- ordered Cs<sub>3.5</sub>Rb<sub>0.5</sub>AsI (No. 6): MS-PBEl (remark: doubtful: it includes the strain energy of another functional's geometry) enthalpy of mixing ΔH<sub>mix</sub> from the R-3m end members Cs<sub>4</sub>AsI and Rb<sub>4</sub>AsI -1.693 meV atom⁻¹